DFT results

* monoclinic HfO2(001) after amination, with bridge-bonded NH2 at 3.8 nm⁻² and bridge-bonded OH at 3.8 nm⁻², C atom (bonded to 3 H and C) of intact adsorbed EtSH, adsorbed at an areal density of 0.95/nm²: HSE06 ΔSCF on r²SCAN+rVV10 geometries (remark: its lab check passed, but had no case like this; the surface is metastable, as it has a lower form) core-level C 1s binding energy (from the vacuum level of the adsorbate-free surface, calibrated to one measured line) 290.25 eV
* dried amorphous SiO2, with strained, exposed Si and 1.4 free OH per nm², C atom (in C3H6O; bonded to O and 2 C, and to O of the surface) of reacted acetone (inserted into a surface Si-O bond), coverage 0.69 per nm²: r²SCAN ΔSCF on r²SCAN+rVV10 geometries (remark: its lab check passed, but had no case like this; one small patch, and a learned potential made the glass; the surface is metastable, as it has a lower form; other products may be lower) core-level C 1s binding energy (from the vacuum level of the adsorbate-free surface, calibrated to one measured line) 294.10 eV
* clean Ru(0001) surface, C atom (in CH3AlCl; bonded to 3 H and Al) of reacted AlMeCl2 (split into CH3AlCl (on Ru) and Cl (on Ru)), adsorbed at an areal density of 0.99/nm²: RPBE ΔSCF on r²SCAN+rVV10 geometries (remark: its lab check passed, but had no case like this; other products may be lower) core-level C 1s binding energy (from the Fermi level, calibrated to one measured line) 283.08 eV
* clean Mo(110) surface, C atom (bonded to H, 2 C and Ru; one of 2 alike) of intact adsorbed RuCp2, adsorbed at an areal density of 0.89/nm²: PBEsol ΔSCF on r²SCAN+rVV10 geometries (remark: its lab check passed, but had no case like this; partly dissociated, with a bond stretched by over 18%) core-level C 1s binding energy (from the Fermi level, calibrated to one measured line) 284.29 eV
* hydroxylated α-Al2O3(0001), with 15.3 bridging OH per nm², C atom (in C10H14IrO4; bonded to H and 2 C; C-C 1.39 to 1.42 Å) of the adsorbed product of the step O-H* + Ir(acac)3 → O-Ir(acac)2* + Hacac, coverage 0.73 per nm²: HSE06 ΔSCF on r²SCAN+rVV10 geometries (remark: its lab check passed, but had no case like this; the product may have lower forms) core-level C 1s binding energy (from the vacuum level of the adsorbate-free surface, calibrated to one measured line) 288.05 eV